Calculated properties

Cu substituting for one Ni atom at a depth of 1.4 Å in Al-terminated NiAl(100) by rev-vdW-DF2 → signed vertical distance of Cu above the clean slab's top atoms -1.47 Å, deviation of the copper atom from the regular lattice position 0.11 Å, d_min(Cu–Al) 2.51 Å, d_min(Cu–Ni) 2.81 Å, Bader charge of the copper atom -1.33 e, maximal displacement magnitude among host atoms 0.06 Å